First-principles data

According to PBEsol+DMFT, B2Co2Ta (I4/mmm) has a largest screened d-shell local moment in the paramagnetic phase of 0.088 μB, a maximum equal-time d-shell moment of 1.422 μB and a quasiparticle mass renormalization of 1.210.

According to PET-OMAD-S (machine-learned potential), Cu2HgSSe3Si (Cm) has a compression modulus of 69 GPa.

According to DFT-r2SCAN, Ni4PtZr (F-43m) (pressurized to 2.5 GPa) has a near-Fermi-level density of states (DOS, window half-width ≈ 0.2 eV) of 0.929 states/eV per atom.

At the BLYP+D3(BJ) level, AlGaNP (R3m) ((0001) biaxial strain, ε = -0.5%) shows an average volume per atom of 16 Å3/atom.

According to DD-RSH-CAM, CaO4W (P2/c) ((100) biaxial strain, ε = +1.6%) has a computed lowest direct band-gap energy E_dir of 6.608 eV.

At the DFT-r2SCAN level, Rh2O3(II)-type Al2O3 shows a minimum optical phonon frequency ω_min at the Γ point (imaginary modes negative) of 214.4 cm-1, a relative permittivity εr (electronic contribution, averaged over directions) of 3.184 and a n_avg (long-wavelength limit, mean over directions) of 1.784. In the lab, Al2O3 (R-3c) shows an electronic permittivity of 3.1 (single crystal, 300 K). In the lab, Al2O3 (phase not stated) shows a refractive index of 1.768 (wavelength and polarisation not clearly stated).

At the DFT-PBEsol level, Ge3In2O12Rb2Si (P1) (using the K2In2SiGe3O12 cell parameters) shows a minimum optical phonon frequency ω_min at the Γ point (imaginary modes negative) of 57.18 cm-1, a relative permittivity εr (electronic contribution, averaged over directions) of 3.542 and a n_avg (long-wavelength limit, mean over directions) of 1.882.

At the DFT (LDA) level, CdHgSSe (P63mc) shows a formation energy of -0.4 eV atom⁻¹.

At the rSCAN level, SrZnInGa2 (Imm2) shows a computed Eg of 0.0 eV.

According to SevenNet-l3i5 (machine-learned potential), AlBaPd2 (P63/mmc) has an elastic stiffness coefficient c44 of 11.21 GPa, a Poisson's ratio (Voigt–Reuss–Hill average) of 0.376, a polycrystalline P-wave velocity of 3.507 km/s, a polycrystalline transverse sound velocity of 1.566 km/s and a Debye temperature from elastic constants of 181.2 K.

According to SOGGA, cubic antiperovskite Sr3GeO (Pm-3m) has a minimum optical phonon frequency ω_min at the Γ point (imaginary modes negative) of 70.71 cm-1.

At the DFT-r2SCAN level, YPt4Ag (F-43m) shows a near-Fermi-level density of states (DOS, window half-width ≈ 0.2 eV) of 0.716 states/eV per atom, an intraband plasma frequency ωp (isotropic average) of 5.056 eV and a ρ0λ averaged over transport directions of 10.42 10⁻¹⁶ Ω m².

According to PET-OMAD-S (machine-learned potential), AsIn4PSb2 (P-42m) has a formation energy of -0.1 eV atom⁻¹.

At the DD-RSH-CAM level, AlO2SY (P4mm) shows a computed Eg of 5.5 eV.

At the LC-ωPBE level, Ga2PSb (P-4m2) shows a computed lowest direct band-gap energy E_dir of 5.240 eV.

At the SevenNet-0 (machine-learned potential) level, InZnAsO (R-3m) shows a minimum optical phonon frequency ω_min at the Γ point (imaginary modes negative) of 31.42 cm-1.

According to DFT (LDA), CsH2I4K (I422) has a conduction-band effective mass of 0.29 m_e.

According to r²SCAN+D3(BJ)-ATM, C4HfSiTi2 (P3m1) ((0001) biaxial strain, ε = +0.8%) (remark: without LO-TO splitting) has an ω_max(Γ) of 829 cm-1.

According to HISS+SOC, S4Sc4SeTe (C2/m) has a computed lowest direct band-gap energy E_dir of 2.573 eV.

According to DFT-r2SCAN, KSrHgBi (F-43m) has a conduction-band effective mass of 0.22 m_e.

According to BEEF-vdW, NaK2P (Fm-3m) (remark: doubtful: the gap is so narrow that the bands may be crossed or inverted) has a computed lowest direct band-gap energy E_dir of 0.221 eV.

At the DFT (LDA) level, Ge2Rh (I4/mcm) shows an average volume per atom of 15 Å3/atom.

According to DFT-r2SCAN, PtS (P42/mmc) (-0.5% uniaxial deformation along [100]) has a strain-induced change in total energy of 0.241 meV per atom and a uniaxial stress (+ tensile, − compressive) of -0.826 GPa.

At the DFT-PBEsol level, Au2LiNaPb2Te4 (P2) (-1% uniaxial deformation along [100]) shows an average volume per atom of 29 Å3/atom.